Calculated properties

BaSrNCl in R3̄m was studied in r2SCAN+rVV10, where its formation enthalpy equals -1.70 eV per atom.
Within r2SCAN+rVV10, CuFeI₃ in C222₁ is found to have a volume per atom of 32.2 Å³/atom.